First-principles data

compound & system & method & remark & C11 [GPa] & C12 [GPa] & C13 [GPa] & C33 [GPa] & C44 [GPa] \\
\hline
Be and Sn co-doped wurtzite GaN (12.5% and 12.5% of cation sites, respectively) & zero stress, one Ga$_{36}$Be$_{6}$Sn$_{6}$N$_{48}$ special quasirandom structure (SQS), single-domain & LDA & not checked against measurements & 344 & 129 & 99 & 370 & 90 \\
Ga-substituted wurtzite Al$_{0.75}$Sc$_{0.25}$N (8.33% cation-site substitution) & zero stress, one Al$_{32}$Sc$_{12}$Ga$_{4}$N$_{48}$ special quasirandom structure (SQS), single-domain & PBEsol & not checked against measurements & 309 & 144 & 126 & 233 & 95 \\
Zn and W co-doped wurtzite AlN (12.5% and 4.17% of cation sites, respectively) & zero stress, one Al$_{40}$Zn$_{6}$W$_{2}$N$_{48}$ special quasirandom structure (SQS), single-domain & HSE06 & not checked against measurements & 362 & 136 & 109 & 320 & 105 \\
Li and Y co-doped wurtzite ZnO (16.7% and 16.7% of cation sites, respectively) & zero stress, one Zn$_{32}$Li$_{8}$Y$_{8}$O$_{48}$ special quasirandom structure (SQS), single-domain & HSE06 & not checked against measurements & 153 & 96 & 79 & 145 & 41 \\